Simulation summary

With HISS, we obtain for N on O's site near the interface of amorphous HfO2 on amorphous InGa3Zn2O8 (1.1 Å into the amorphous HfO2 from interface 1, at a site bonded to 3 Hf) (remark: one site in one model; a metastable level in HSE06; includes a wider rearrangement of the stack; not converged with the cell's size; the same calculation in HSE06 missed its lab check) a trap energy E_T − E_V for the +4/+3 transition, with respect to the a-InGa3Zn2O8 valence band of 3.43 eV, a trap energy E_T − E_V for the +3/+2 transition, with respect to the a-InGa3Zn2O8 valence band of 3.33 eV, a trap energy E_T − E_V for the +2/+1 transition, with respect to the a-InGa3Zn2O8 valence band of 3.01 eV and a trap energy E_T − E_V for the +1/0 transition, with respect to the a-InGa3Zn2O8 valence band of 2.90 eV.